Computed values

According to HSE06 hybrid DFT, near-interface V_Ge in a SiO2/Si0.75Ge0.25(110) stack (Si0.75Ge0.25 strained to the Si lattice) (distance into Si0.75Ge0.25 from interface 1: 6.8 Å, first coordination shell of 1 Ge and 3 Si) (remark: one site in one model; a nearby site is lower; a lower state of another sort isn't counted; this method missed its lab check) has a 0/-1 trap level above the Si0.75Ge0.25 valence band edge of 0.49 eV, an energy from the 0/-1 defect transition level up to the Si0.75Ge0.25 CBM of 0.40 eV, a thermodynamic charge-state transition energy (0/-1) measured from the valence band top of amorphous SiO2 of 4.32 eV, a depth of the (0/-1) defect level below the conduction band edge of amorphous SiO2 of 3.15 eV, a -1/-2 trap level above the Si0.75Ge0.25 valence band edge of 0.52 eV and an energy from the -1/-2 defect transition level up to the Si0.75Ge0.25 CBM of 0.37 eV.

According to HSE06 hybrid DFT, N on Si's site near the interface of pseudomorphic Si0.75Ge0.25 on Si(001) (Si side of interface 1, 0.3 Å in, site bound to 4 Si) (remark: one site in one model; this method missed its lab check) has a +1/0 trap level above the Si0.75Ge0.25 valence band edge of 0.13 eV, an energy from the +1/0 defect transition level up to the Si0.75Ge0.25 CBM of 0.78 eV, a defect level (+1/0) above EV of silicon of 0.39 eV, an EC − Et (+1/0, Si) of 0.73 eV, a 0/-1 trap level above the Si0.75Ge0.25 valence band edge of 0.61 eV and an energy from the 0/-1 defect transition level up to the Si0.75Ge0.25 CBM of 0.30 eV.